[DFT-PBEsol] Cu₂HgSe₄Si [I4̄], Ge_{Si}, 1 of 4 replaced: cell length a = 5.642 Å, c lattice constant = 11.31 Å, mean dopant–neighbour distance over the 4 closest atoms = 2.427 Å, relative change in volume per atom = 0.869 %
[DFT (r2SCAN)] sudburyite (palladium antimonide), neutral V_{Pd}, 32 atoms per supercell: density of states N(E) averaged over approximately EF ± 0.4 eV = 0.428 states/eV per atom
[r2SCAN+D3(BJ)] MoSSe [Cm], atomically thin sheet, 1 monolayer (remark: doubtful): reciprocal of the direction-averaged inverse hole effective mass = 0.586 m_e
[HSE06@PBE] AlGaP₂ [R3m], (112̄0) surface plane, slab thickness = 5.8 Å: electron affinity = 4.81 eV